Computed values

When BaPtIrO6 (P312, #149) is calculated with DFT (r2SCAN) (remark: without LO-TO splitting), the highest phonon wavenumber at q = 0 (without LO–TO splitting) is 682 cm⁻¹.
We ran r2SCAN+rVV10 and r2SCAN on I-Cu2WSe4 and found that its frequency of the most intense Raman mode is 271 cm⁻¹, its percent area of the most intense Raman band is 51, its Raman scattering efficiency S of the strongest mode is 5700 ×10⁻⁹ per cm per sr, its Raman scattering efficiency dS/dΩ summed over all modes is 11000 ×10⁻⁹ per cm per sr and its average ion-clamped dielectric constant is 7.29.
We ran DFT (r2SCAN) on Mg2AlSbO6 (R3, #146) (remark: signs depend on the cell's orientation) and found that its e11 coefficient is 0.00 C m⁻², its e14 coefficient is 0.06 C m⁻², its e15 coefficient is 0.26 C m⁻², its e22 coefficient is 0.11 C m⁻², its e31 coefficient is -0.14 C m⁻² and its e33 coefficient is 0.66 C m⁻².
We ran r2SCAN+rVV10 and r2SCAN on Ag2CdSiTe3S (Cm, #8) (remark: signs depend on the cell's orientation) and found that its piezoelectric charge coefficient d11 is 2.4 pC/N, its piezoelectric charge coefficient d12 is -0.9 pC/N, its piezoelectric charge coefficient d13 is -0.7 pC/N, its piezoelectric charge coefficient d15 is -8.6 pC/N, its piezoelectric charge coefficient d24 is 8.3 pC/N and its piezoelectric charge coefficient d26 is 4.4 pC/N.